Calculated properties

[r2SCAN] TaN (P-62m), ε-phase structure, in shear on (11-20) along [0001], other stresses relaxed: elastic strain energy per atom at a shear strain of 19.2% = 225.9 meV atom⁻¹, elastic strain energy per atom at a shear strain of 21% = 256.6 meV atom⁻¹
[r2SCAN] InN (P63mc), wurtzite structure, in shear on (0001) along [2-1-10], other stresses relaxed: elastic strain energy per atom at a shear strain of 1.4% = 0.5 meV atom⁻¹, elastic strain energy per atom at a shear strain of 3.5% = 3.0 meV atom⁻¹, elastic strain energy per atom at a shear strain of 7% = 12.0 meV atom⁻¹, elastic strain energy per atom at a shear strain of 10.5% = 26.6 meV atom⁻¹, elastic strain energy per atom at a shear strain of 14% = 46.5 meV atom⁻¹, elastic strain energy per atom at a shear strain of 17.5% = 71.0 meV atom⁻¹
[r2SCAN] NbN (Fm-3m), in shear on (110) along [001], other stresses relaxed (remark: in r2SCAN the structure is unstable, or nearly so, even before it's strained): elastic strain energy per atom at a shear strain of 15.8% = 60.8 meV atom⁻¹, elastic strain energy per atom at a shear strain of 17.5% = 72.6 meV atom⁻¹, elastic strain energy per atom at a shear strain of 21% = 98.7 meV atom⁻¹, elastic strain energy per atom at a shear strain of 24.5% = 131.3 meV atom⁻¹, elastic strain energy per atom at a shear strain of 28% = 172.7 meV atom⁻¹, elastic strain energy per atom at a shear strain of 31.5% = 226.1 meV atom⁻¹
[r2SCAN] BaF₂ (Fm-3m), fluorite-type structure, in shear on (001) along [100], other stresses relaxed: elastic strain energy per atom at a shear strain of 1.4% = 0.3 meV atom⁻¹, elastic strain energy per atom at a shear strain of 3.5% = 2.0 meV atom⁻¹, elastic strain energy per atom at a shear strain of 7% = 7.9 meV atom⁻¹, elastic strain energy per atom at a shear strain of 10.5% = 17.9 meV atom⁻¹, elastic strain energy per atom at a shear strain of 14% = 31.9 meV atom⁻¹, elastic strain energy per atom at a shear strain of 17.5% = 50.0 meV atom⁻¹
[r2SCAN] Au (Fm-3m), in shear on (111) along [1-10], other stresses relaxed: elastic strain energy per atom at a shear strain of 1.4% = 0.1 meV atom⁻¹, elastic strain energy per atom at a shear strain of 3.5% = 0.8 meV atom⁻¹, elastic strain energy per atom at a shear strain of 5.2% = 1.7 meV atom⁻¹, elastic strain energy per atom at a shear strain of 6.1% = 2.3 meV atom⁻¹, elastic strain energy per atom at a shear strain of 7% = 2.9 meV atom⁻¹, elastic strain energy per atom at a shear strain of 8.3% = 3.8 meV atom⁻¹
[r2SCAN] InAs (F-43m), in uniaxial strain normal to (110), lateral lattice held: strain energy at 18% tensile strain = 210.8 meV atom⁻¹, strain energy at 21% tensile strain = 269.2 meV atom⁻¹, strain energy at 24% tensile strain = 329.2 meV atom⁻¹, strain energy at 27% tensile strain = 389.7 meV atom⁻¹, strain energy at 30% tensile strain = 449.4 meV atom⁻¹
[r2SCAN] ZrO2 (P42/nmc), tetragonal structure, in tension along [100], other stresses relaxed: strain energy at 1% tensile strain = 0.8 meV atom⁻¹
[r2SCAN] Pd₂Si (P-62m), Fe2P-type structure, in tension along [10-10], other stresses relaxed (remark: past the first instability in r2SCAN): strain energy at 50% tensile strain = 399.3 meV atom⁻¹, strain energy at 52.5% tensile strain = 425.4 meV atom⁻¹, strain energy at 55% tensile strain = 450.7 meV atom⁻¹
[r2SCAN] CdSe (F-43m), in tension along [110], other stresses relaxed: strain energy at 1% tensile strain = 0.4 meV atom⁻¹, strain energy at 2.5% tensile strain = 2.4 meV atom⁻¹, strain energy at 5% tensile strain = 9.1 meV atom⁻¹, strain energy at 7.5% tensile strain = 19.7 meV atom⁻¹, strain energy at 10% tensile strain = 33.4 meV atom⁻¹, strain energy at 12.5% tensile strain = 49.5 meV atom⁻¹
[r2SCAN] BAs (F-43m), in shear on (001) along [100], other stresses relaxed: elastic strain energy per atom at a shear strain of 21% = 272.9 meV atom⁻¹, elastic strain energy per atom at a shear strain of 24.5% = 360.3 meV atom⁻¹, elastic strain energy per atom at a shear strain of 28% = 456.2 meV atom⁻¹, elastic strain energy per atom at a shear strain of 31.5% = 558.6 meV atom⁻¹, elastic strain energy per atom at a shear strain of 35% = 666.4 meV atom⁻¹, elastic strain energy per atom at a shear strain of 37.2% = 736.4 meV atom⁻¹
[r2SCAN] Ru (Fm-3m), in shear on (111) along [1-10], other stresses relaxed (remark: past the first instability in r2SCAN): elastic strain energy per atom at a shear strain of 10.5% = 72.2 meV atom⁻¹, elastic strain energy per atom at a shear strain of 14% = 128.5 meV atom⁻¹, elastic strain energy per atom at a shear strain of 17.5% = 197.3 meV atom⁻¹, elastic strain energy per atom at a shear strain of 21% = 274.6 meV atom⁻¹, elastic strain energy per atom at a shear strain of 24.5% = 353.6 meV atom⁻¹
[r2SCAN] InP (F-43m), ordered alloy with Ga on 1 of 8 In sites, neutral In7GaP8 cell of symmetry F-43m, in tension along [111], other stresses relaxed: strain energy at 13.8% tensile strain = 146.5 meV atom⁻¹, strain energy at 15% tensile strain = 168.9 meV atom⁻¹, strain energy at 17.5% tensile strain = 212.1 meV atom⁻¹